At the r2SCAN, for its lowest face level, Sr9Ru16O48(O2)2 (P-1) shows a surface energy γ of 0.34 J/m² and an ionization potential of the surface of 4.82 eV.

At the r2SCAN, for its lowest face level, 9R-barium ruthenate shows a surface energy γ of 0.84 J/m² and an electron work function of 2.75 eV.